LAK on r2SCAN geometries run on amorphous In-Ga-Zn-O (In:Ga:Zn = 5:1:3), In atom (bonded to 5 O at 2.02 to 2.21 Å), pristine structure from quench run 2 (remark: such values missed their lab check, which had only other elements; a learned potential made the glass; the sign means little, as η is near 1) finished: ¹¹⁵In nuclear quadrupole coupling constant (C_Q) = -176 MHz
HSE06//r2SCAN+rVV10 run on Si(110), each top Si atom capped by one H, after adsorption of 1.6 H nm⁻², reaction H(g) → H(surface), simulation cell with a 1.25 nm² cross-section parallel to the surface (remark: r2SCAN+rVV10 missed its lab check on metals; a rebuilt layer, which a real surface needn't reach) finished: mean reaction energy between zero coverage and this coverage = -2.05 eV
r2SCAN+rVV10 run on polar o-phase of ZrO₂ (Pca2_1) with Si substituting 3.12% of the cations and 1.56% of the O sites left vacant without charge compensation, σ = 0, one Zr₃₁SiO₆₃ SQS supercell, coherent polarization reversal with polar/spacer layer exchange (remark: this method missed its lab check; real films switch at far lower fields) finished: theoretical intrinsic coercivity from the steepest slope of the polarization-reversal path, forward = 9.6 MV/cm, E_c,int from the path's maximum slope, backward direction = 5.6 MV/cm
r2SCAN+rVV10 run on WCl₅ adsorbed on hydroxylated α-Al₂O₃(0001) with 15.3 × 10¹⁴ bridging OH per cm², non-dissociative adsorption, θ = 0.73 nm⁻² (remark: at best metastable, as a reacted form is lower in r2SCAN+rVV10; a bond of the surface opens) finished: Bader charge on the adsorbate (net, positive for electron loss) = -0.25 e, ΔE_vac on adsorption = 1.73 eV, absolute value of the Hirshfeld magnetic moment on the adsorbate = 1.00 μB
RPBE ΔSCF on r2SCAN+rVV10 geometries run on uncovered (0001) face of ruthenium, Cl atom (bonded to 3 Ru of the surface) of adsorbed atomic Cl, adsorption density 0.99 nm⁻² (remark: not checked against measurements) finished: chemical shift of the chlorine 2p3/2 binding energy relative to chlorine bonded to hydrogen in HCl vapour, corrected by adding the work function of the adsorbate-free surface = -3.59 eV
r2SCAN+rVV10 run on layered hexagonal (held flat) Al0.67Sc0.33N with B on 16.7% of the cation sites, clamped to the wurtzite phase's (0001) plane at +1% biaxial strain, one quasi-random Al24Sc16B8N48 cell finished: V per cation = 21.45 Å3, c/a = 1.443, mean in-plane stress (tensile positive) = -4.7 GPa
r2SCAN with semicore states run on a-InGaZnO₄ (low density, 4.75 g/cc), In atom (bonded to 6 O at 2.08 to 2.31 Å), pristine structure from quench run 7 (remark: such values missed their lab check, which had only other elements; a learned potential made the glass) finished: ¹¹⁵In nuclear quadrupole coupling constant (C_Q) = 152 MHz
HSE06 run on α-quartz SiO₂, interstitial iridium, net spin moment: 0 μB for charge -1, 1 μB for charge -2, metastable defect configuration for charge -2 (remark: one vibration describes it poorly; such barriers missed their lab check, and real ones can be far lower) finished: classical electron-capture energy barrier from the crossing of the configuration-coordinate curves, initial charge -1 = 0.81 eV
HSE06 run on bixbyite Y₂O₃, oxygen self-interstitial, charge +1, spin 1/2, about C1 symmetry, nucleus: Y with 6 O at 2.16 to 2.32 Å, 2.29 Å from the atom with the most spin (remark: the isotropic part lacks core polarization) finished: ⁸⁹Y HFC principal value (smallest in magnitude) = 3.92 MHz, ⁸⁹Y principal hyperfine coupling constant (intermediate in magnitude) = 4.10 MHz, ⁸⁹Y principal hyperfine coupling constant (largest in magnitude) = 4.35 MHz
r2SCAN+rVV10 run on a free-standing (-101) film of 8 cation layers cut from monoclinic (P21/c) ZrO2, at -3% biaxial strain, bare (remark: not checked against measurements; the k-mesh can miss a band edge) finished: mean ionization potential (IP) of the top and bottom surfaces = 6.56 eV, electron affinity averaged over both surfaces = 2.48 eV, theoretical energy band gap (counting any surface states) = 4.09 eV
transition-state theory on rev-vdW-DF2//r2SCAN+rVV10 run on bare Mo(110), reaction Mo(NMe2)4 → Mo(NMe2)3* + NMe2* (Mo(NMe2)4 = tetrakis(dimethylamido)molybdenum) at a full inhibitor layer of (dimethylamino)trimethylsilane (bound by SiMe3(NMe2) → SiC5H14N* + ½ H2; 2.0 per nm²), less one molecule per cell,, 1.54 nm² cell, gas at 10 Pa (remark: not checked against measurements; with estimated vibrations) finished: lg(r_net / s⁻¹) per site, competing pathways excluded, T = 150 °C = 4.2, lg(r_net / s⁻¹) per site, competing pathways excluded, T = 250 °C = 4.1, lg(r_net / s⁻¹) per site, competing pathways excluded, T = 350 °C = 3.9
G0W0 from r2SCAN + r2SCAN+rVV10 relaxation energies run on 2H-WSe₂ (P6₃/mmc), copper at the tungsten position (remark: less sure for a partly filled d or f shell; a charge may not be stable; not converged with the cell's size; not checked against measurements) finished: (+/0) CTL above the VBM = -0.03 eV